Simulation summary

r2SCAN meta-GGA gives InKS2 (space group C2, monoclinic) a hole mass (harmonic mean over directions) of 0.938 m_e.
r2SCAN meta-GGA predicts that IrRuGaTi (space group P3m1, trigonal) (superlattice with 3/3 periodicity) has a density of 12.09 g/cm³, a mean distance to the nearest neighbour of 2.591 Å, a lattice constant a of 4.306 Å, a lattice constant c of 10.54 Å, a mean distance from Ga to its 8 nearest neighbours of 2.642 Å and a mean distance from Ti to its 8 nearest neighbours of 2.633 Å.
r2SCAN meta-GGA gives CrN (space group Pnma) a refractive index at 589 nm of 3.294, a refractive index at 193 nm of 2.472 and an extinction coefficient at 193 nm of 2.242. Experimentally, CrN (carlsbergite, Fm-3m) has a refractive index of 2.439 (film, at 800 nm, spectroscopic ellipsometry).
DFT-LDA predicts that Lu2La2Si2O (space group I4/mmm, tetragonal) has a density of states within about 0.4 eV of the Fermi level of 0.755 states/eV per atom.
SevenNet-0 (machine-learned potential) predicts that Cr5W (space group Cmmm, orthorhombic) has a bulk modulus of 222 GPa.
r2SCAN meta-GGA predicts that ZrGeO4 (space group Cmmm) has a mean electron mass of 0.40 m_e.
PBEsol+DMFT gives VMn2Si (space group F-43m, cubic) a theoretical band gap of 0.0 eV.
r2SCAN meta-GGA gives CdMnSe2 (space group P-3m1, trigonal) (superlattice with 3/3 periodicity) (remark: not the ground state) a volume of 22 Å³/atom.